DFT results

GGA-PBEsol gives hexagonal Mo3RbTe3(0001) surface (#176) (4.6 Å thin film) an ionization energy of 4.50 eV.